- Ba6Zn2HgIn3 (Immm), +4.5% shear strain between [010] and [100]: rev-vdW-DF2 near-Fermi-level density of states (DOS, window half-width ≈ 0.4 eV) 0.761 states/eV per atom
- Y2FeC (Immm): PBEsol+DMFT largest persistent d-electron local moment in the paramagnet 0.692 μB, largest instantaneous d-electron local moment 1.881 μB, quasiparticle mass enhancement 1.638
- Ru5Co7 (P3m1): optB86b-vdW near-Fermi-level density of states (DOS, window half-width ≈ 0.4 eV) 1.167 states/eV per atom, electron spin polarization in an energy window around E_F -19.32 %, largest single-site spin moment (m_max) 1.651 μB
- NbNiSi (Imm2): SevenNet-0 (machine-learned potential) (remark: without LO-TO splitting) top zone-centre optical mode 365 cm^-1